DFT results

scalar-relativistic r2SCAN gives a pair of neutral Pd and Pb atoms in vacuum (lowest-lying state found, rV(r)/(Z_1Z_2) in atomic units) (remark: not checked against measurements; lacks spin-orbit coupling, which matters here) a screening function at an interatomic distance of 2 Å of 1.44e-05, a screening function at an interatomic distance of 2.2 Å of -7.81e-05 and a screening function at an interatomic distance of 2.4 Å of -0.000112. scalar-relativistic r2SCAN predicts that a pair of neutral Ca and Cd atoms in vacuum (lowest-lying state found, rV(r)/(Z_1Z_2) in atomic units) (remark: not checked against measurements) has a screening function at an interatomic distance of 3.25 Å of -2.03e-05. scalar-relativistic r2SCAN gives a pair of neutral Mg and Ni atoms in vacuum (lowest-lying state found, rV(r)/(Z_1Z_2) in atomic units) (remark: not checked against measurements) a screening function at an interatomic distance of 1 Å of 0.0105, a screening function at an interatomic distance of 1.1 Å of 0.00708, a screening function at an interatomic distance of 1.2 Å of 0.00481, a screening function at an interatomic distance of 1.3 Å of 0.00330, a screening function at an interatomic distance of 1.4 Å of 0.00226 and a screening function at an interatomic distance of 1.5 Å of 0.00152. scalar-relativistic r2SCAN predicts that an isolated pair of neutral Nb and W atoms (lowest electronic state found, the interaction energy over the bare nuclei's repulsion) (remark: not checked against measurements; lacks spin-orbit coupling, which matters here) has a screening function at an interatomic distance of 1.8 Å of -7.6e-05 and a screening function at an interatomic distance of 2 Å of -0.000164.